Computed values

- amorphous InGaZnO4 with 6.9 OH per nm², band of the symmetric C-H stretch of CH3 bonded to Si (the lower in wavenumber of 2 such; one mode per cell) at the reacting site after the step O-H* + O-SiMe2(NMe2)* → (O)2SiMe2* + HNMe2 (earlier: SiMe2(NMe2)2 binds at O-H and loses NMe2 as HNMe2), 1.2 nm² cell: rev-vdW-DF2 (remark: one small patch, and a learned potential made the glass; the product may have lower forms) average interatomic distance in the bonds that stretch 1.106 angstrom
- Si(001)-2×1 surface without adsorbates, band of the antisymmetric Ge-H stretch of GeH2 bonded to two Ge (mixed with the Ge-H stretch of GeH2 bonded to Ge; one mode per cell) at the reacting site after the step Ge2H6(g) → Ge2H5* + H* (at the two atoms of one dimer (bare Ge and bare Ge)), A_cell = 2.4 nm²: r2SCAN+rVV10 (remark: the product may have lower forms) average interatomic distance in the bonds that stretch 1.530 angstrom, Cartesian IFC between the bonded atoms in the bond direction 15.9 eV/Å², relative weight of the specified vibration in the band 66 %
- SiO2 (amorphous, surface OH: 4.1 nm⁻²), band of the O-H stretch of hydrogen-bonded OH bonded to Si (the higher in wavenumber of 2 such; one mode per cell) at the reacting site before the step O-H* + SiMe3(OMe) → O-SiMe2(OMe)* + CH4, A_cell = 1.5 nm²: r2SCAN+rVV10 (remark: one small patch, and a learned potential made the glass) average interatomic distance in the bonds that stretch 0.972 angstrom, Cartesian IFC between the bonded atoms in the bond direction 44.3 eV/Å², hydrogen-bonding distance r(H···O) 1.89 angstrom
- (0001) surface of β-Si3N4 bearing 6.0 NH2 and 6.0 NH per square nanometer, band of the antisymmetric N-H stretch of weakly hydrogen-bonded NH2 bonded to Si (6 modes per cell) at the reacting site before the step N-H* + HfBr4 → N-HfBr3* + HBr, A_cell = 1.5 nm²: r2SCAN+rVV10 average interatomic distance in the bonds that stretch 1.011 angstrom, Cartesian IFC between the bonded atoms in the bond direction 41.8 eV/Å², hydrogen-bonding distance r(H···N) 2.24 angstrom